Computed values

Calculations on SbAs3O6 (P212121) with GGA-PBEsol yield a total magnetic moment per atom of 0.00 μ_B/atom.